optB88-vdW predicts that Sn substituting for As in Sc5As4S in I4/m (1 in 16) has an electronic DOS in a window of about ±0.4 eV centered on the Fermi energy of 0.232 states/eV per atom.

r²SCAN+SOC gives a neutral missing N atom (VN) in IrZr3N in Cmcm, #63 (30-atom supercell) an electronic DOS in a window of about ±0.4 eV centered on the Fermi energy of 0.618 states/eV per atom.

BEEF-vdW gives a neutral missing Ta atom (VTa) in Rh2TaMg in I4/mmm, #139 (32-atom supercell) an electronic DOS in a window of about ±0.4 eV centered on the Fermi energy of 0.442 states/eV per atom.

r²SCAN+rVV10 predicts that neutral interstitial Zn (Zn_i) in Zn7NiY2 in P-4m2, #115 (30-atom supercell) has an electronic DOS in a window of about ±0.4 eV centered on the Fermi energy of 0.504 states/eV per atom.

r²SCAN+SOC gives a neutral Al-on-La antisite in La2Pd4AuAl3 in P-4m2 (40-atom cell) an electronic DOS in a window of about ±0.4 eV centered on the Fermi energy of 0.542 states/eV per atom.

SCAN gives Si2CGe in Cmm2, #35 an electronic DOS in a window of about ±0.4 eV centered on the Fermi energy of 0.044 states/eV per atom.

r2SCAN predicts that neutral O at an interstitial site (O_i) in AlGaAg6 in P4/mmm, #123 (32-atom supercell) has an electronic DOS in a window of about ±0.4 eV centered on the Fermi energy of 0.265 states/eV per atom.

HSEsol predicts that Ru6YAs4 in P-6m2, #187 has an electronic DOS in a window of about ±0.4 eV centered on the Fermi energy of 0.352 states/eV per atom.

r2SCAN predicts that a Pt atom occupying an Ir lattice site (PtIr) in Al3Ir in P63/mmc, #194 (12.5% Pt-doped) has an electronic DOS in a window of about ±0.4 eV centered on the Fermi energy of 0.215 states/eV per atom.

TASK gives a Na atom occupying a Ti lattice site (NaTi) in L10 AlTi (on 1 of 16 sublattice sites) an electronic DOS in a window of about ±0.4 eV centered on the Fermi energy of 0.723 states/eV per atom.

revTPSS gives Mg14SiSb in P-6m2, #187 an electronic DOS in a window of about ±0.4 eV centered on the Fermi energy of 0.366 states/eV per atom.

HSEsol predicts that a N atom occupying an O lattice site (NO) (next to 2 Ir and 1 W) in WIrO5 in Amm2, #38 (on 1 of 20 sublattice sites) has an electronic DOS in a window of about ±0.4 eV centered on the Fermi energy of 0.179 states/eV per atom.

r²SCAN+SOC predicts that Al3RuTi2 in P63/mmc, #194 has an electronic DOS in a window of about ±0.4 eV centered on the Fermi energy of 0.830 states/eV per atom.

AM05 predicts that Np4As3P in Im-3m, #229 has an electronic DOS in a window of about ±0.4 eV centered on the Fermi energy of 2.497 states/eV per atom, a spin polarisation near the Fermi level of 87.41 % and a largest on-site spin moment of 3.700 μ_B.

SG4 predicts that Sr3Ga2As4 in C2/m has an electronic DOS in a window of about ±0.4 eV centered on the Fermi energy of 0.128 states/eV per atom.

r2SCAN gives a Fe atom occupying a Ge lattice site (FeGe) in Mn2Ge in P63/mmc, #194 (on 1 of 12 sublattice sites) an electronic DOS in a window of about ±0.4 eV centered on the Fermi energy of 0.591 states/eV per atom, a spin polarisation near the Fermi level of -26.56 %, a net spin magnetization integrated over the cell of 81.93 μ_B and a largest on-site spin moment of 3.594 μ_B.

PBEsol predicts that Ga4PdPt3Y2 in C222, #21 has an electronic DOS in a window of about ±0.4 eV centered on the Fermi energy of 0.530 states/eV per atom.

r²SCAN+SOC predicts that ZrHfCS in P63mc, #186 has an electronic DOS in a window of about ±0.4 eV centered on the Fermi energy of 0.211 states/eV per atom.

r2SCAN gives Ga12Ni3Fe in Amm2, #38 an electronic DOS in a window of about ±0.4 eV centered on the Fermi energy of 0.340 states/eV per atom.

rVV10 predicts that Sc3Si5 in P31m has an electronic DOS in a window of about ±0.4 eV centered on the Fermi energy of 0.373 states/eV per atom.

PBEsol gives Nb4Ba5LiO15 in R-3m, #166 an electronic DOS in a window of about ±0.4 eV centered on the Fermi energy of 0.145 states/eV per atom.

HSE06 predicts that Al3TiRh6Ir6 in Fmm2, #42 has an electronic DOS in a window of about ±0.4 eV centered on the Fermi energy of 0.584 states/eV per atom and an alloy formation enthalpy from the Pmmm parent compounds Ir3Rh3Al2 and Ir3Rh3Ti2 of -13.77 meV/atom.

TASK predicts that neutral interstitial Sn (Sn_i) in SnCuSb in P3m1, #156 (27-atom supercell) has an electronic DOS in a window of about ±0.4 eV centered on the Fermi energy of 0.396 states/eV per atom.

HSE06 predicts that a neutral Cu vacancy in Co2NiCuAl4 in Amm2 (32-atom cell) has an electronic DOS in a window of about ±0.4 eV centered on the Fermi energy of 0.276 states/eV per atom.